Calculated properties

compound; system; method; smallest Al bond length, most stable domain-wall configuration [Å]; Bader charge on Al at the lowest-energy domain-wall site [e]; shortest bond distance around Al in the more stable domain [Å]; QTAIM (Bader) net charge of Al in its favored domain [e]
Al substituting for Hf paired with an O vacancy at the 180° domain wall on (010) in polar orthorhombic (Pca2₁) HfO₂; wall conserving the tetragonal pattern and polar-layer registry, q = +1 complex involving a 3-coordinate O site, at (0, 0, 0) and (0.25, -0.25, 0.25) in the paraelectric parent cell, one per 53 Å² of wall; r²SCAN+rVV10; 1.81; 2.59; 1.83; 2.59